Calculated properties

crystal & symmetry & system & method & remark & result \\
\hline
Zr2Sn3Se10 & C2/m & neutral H interstitial, 30-atom cell, from the pure elements & MACE-MPA-0+D3(BJ) (machine-learned potential) & - & formation energy 0.11 eV \\
Ti2Ge & P4/nmm & (001) surface, 14.2 Å film & optB88-vdW & doubtful: it includes the strain energy of another functional's geometry & surface formation energy 1.65 J/m² \\
B7P4AsSb2 & Cm & neutral B vacancy (site 5 of 7), 28-atom cell & MVS & - & theoretical energy of the lowest unoccupied state relative to the highest occupied state 0.000 eV \\
MnRuCoGa & F-43m & neutral Co-on-Mn antisite, 32-atom cell, from the pure elements & DFT-PBEsol & - & formation energy 0.79 eV \\
orthorhombic AuLa₈Pb₂Pt₅ & Fmm2 & - & r2SCAN+rVV10+SOC & doubtful: it includes the strain energy of another functional's geometry & excess enthalpy over a mechanical mixture of Pmm2 La₄Au₃Pb and Pmm2 La₄Pt₃Pb 3.913 meV/atom \\
BaRhIn2 & Cmcm & (001) surface, 12.0 Å film & rMS-RPBEl & - & mean density of states in a window of roughly ±0.2 eV centred on EF 0.546 states/eV per atom \\
cubic AlCoMnPt(110) surface & F-43m & d_slab = 4.2 Å & LDA (VWN) & doubtful & spin polarization near the Fermi level -27.03 % \\
orthorhombic Mn₃Si (trimanganese silicide) & Pmmn & - & HISS & - & net magnetization 1.76 μB per atom \\
monoclinic AsGa₃PSb & Pm & substitutional cadmium on the gallium site (CdGa) (site 6 of 6), 1 of 12 replaced & DFT-PBEsol & - & substitutional energy 0.78 eV \\
SiSe & Cmc21 & sheet, 3 layers & r2SCAN+D3(BJ) & - & effective mass of electrons 0.31 m₀ \\
orthorhombic BiSeI (bismuth selenoiodide) & Pnma & substitutional tellurium on the iodine site (TeI), 1 of 8 replaced & DFT-PBEsol & - & total spin moment per cell 0.998 μ_B; maximum local spin moment 0.336 μ_B \\
orthorhombic Fe₆Ga₆Mn & Immm & neutral iron-site vacancy (VFe) (site 2 of 2), cell size N_atoms = 26 & HSEsol & - & mean density of states in a window of roughly ±0.4 eV centred on EF 0.292 states/eV per atom; spin polarization near the Fermi level -38.02 %; total spin moment per cell 35.14 μ_B; maximum local spin moment 4.145 μ_B \\
Mg2Pt & I4/mcm & (101) surface, 18.9 Å film & DFT-PBEsol & - & theoretical band gap 0.00 eV \\
tetragonal Ba₂FO₃Y(100) surface & P4/nmm & d_slab = 8.7 Å & r2SCAN+D3(BJ) & - & ionization energy 3.87 eV \\
monoclinic AlNbO₄ (aluminium niobate) & C2/c & neutral niobium antisite on the aluminum site (NbAl), cell size N_atoms = 24 & r2SCAN+D3(BJ) & doubtful: the result may have an error that comes from the set-up or the analysis & maximum local spin moment 0.368 μ_B \\
MnNi2Zn & I4/mmm & - & PBEsol+DMFT & - & maximum PM-phase persistent d-shell moment 3.345 μ_B; max. instantaneous d moment 3.522 μ_B \\
monoclinic Au₄Ba₃Cu₂ & C2/m & - & HISS & - & mean density of states in a window of roughly ±0.2 eV centred on EF 0.317 states/eV per atom \\
monoclinic MoNbS₃Se & Pm & atomically thin sheet, 2-layer slab & rVV10 & doubtful & work function 5.93 eV \\
monoclinic Co₃Fe₂MnNi₆ & P2/m & - & DFT (LDA) & - & mean density of states in a window of roughly ±0.4 eV centred on EF 1.155 states/eV per atom; spin polarization near the Fermi level -3.75 %; maximum local spin moment 2.607 μ_B \\
CsCl-type AlSc & - & - & DFT-HSE06 & - & mean density of states in a window of roughly ±0.4 eV centred on EF 0.334 states/eV per atom \\
tetragonal As₄Au₄BiPd₄Sb₃Sr₄ & I4mm & - & DFT-HSE06 & - & mean atomic volume 23.1 Å^3/atom \\
tetragonal As₄Ga₅Sb(100) surface & I-4 & d_slab = 13.6 Å & DFT-PBEsol & - & CBM depth below vacuum 3.92 eV \\
monoclinic AsBa₂NZn & P2₁/m & - & DFT-HSE06 & - & theoretical band gap 1.39 eV \\
rhombohedral BaMnO₈S₂ & R-3 & neutral hydrogen interstitial defect (Hᵢ), 36-atom supercell, referenced to the pure elements & DFT-r2SCAN & - & formation energy 3.72 eV \\
monoclinic HfPt₂S₂Se₄ & C2/m & - & SevenNet-l3i5+D3(BJ) (machine-learned potential) & - & wavenumber of the lowest-lying optical phonon at the Brillouin zone centre (negative if imaginary) 25.44 cm-1 \\
monoclinic GaTaO₄ (gallium tantalate) & C2/m & (100) face, d_slab = 6.0 Å & DFT-PBEsol & - & ionization energy 4.62 eV \\
CrMnRuAs & F-43m & - & DFT-r2SCAN & - & unit-cell parameter a 6.134 Å; mass density 8.143 g/cc; average nearest-neighbor distance ⟨dNN⟩ 2.656 Å; shortest interatomic contact 2.656 Å \\
orthorhombic Pd₂W(100) surface & Immm & d_slab = 6.9 Å & DFT (LDA) & doubtful: it includes the strain energy of another functional's geometry & surface formation energy 3.12 J/m² \\
D019 Fe₃Ga & - & substitutional scandium on the gallium site (ScGa), 1 of 6 replaced & HSE12 & - & mean density of states in a window of roughly ±0.4 eV centred on EF 0.328 states/eV per atom; spin polarization near the Fermi level -26.70 %; total spin moment per cell 53.5 μ_B; maximum local spin moment 3.212 μ_B \\
trigonal CCuNb₂S₂(11-20) surface & P3m1 & d_slab = 8.3 Å & DFT (LDA) & - & mean density of states in a window of roughly ±0.2 eV centred on EF 0.410 states/eV per atom \\
orthorhombic AgAlSe₄Sn & Imma & - & Hartree-Fock & - & photon energy at which the absorption coefficient reaches 10 μm⁻¹ 6.625 eV; reflectivity R(λ = 589 nm) 13.77 %; real part of the complex refractive index at 589 nm 2.180; absorption index k at 589 nm 0.000; real part of the complex refractive index at 193 nm 2.757; absorption index k at 193 nm 0.002 \\
tetragonal CuHfMoTi(110) surface & P4mm & d_slab = 4.6 Å & DFT-HSE06 & - & theoretical band gap 0.00 eV \\